Computed values

Within HISS, near-interfacial oxygen vacancy in the GeO2/Ge(111) system (at a depth of 0.6 Å in amorphous GeO2 from interface 1, 2-fold coordinated by Ge) (remark: one site in one model; one charge is only metastable; the same calculation in HSE06 missed its lab check) is found to have an energy of the +1/0 charge transition level above the valence-band maximum of germanium of -1.20 eV, an energy of the 0/-1 charge transition level above the valence-band maximum of germanium of 1.36 eV and an energy of the -1/-2 charge transition level above the valence-band maximum of germanium of 1.42 eV.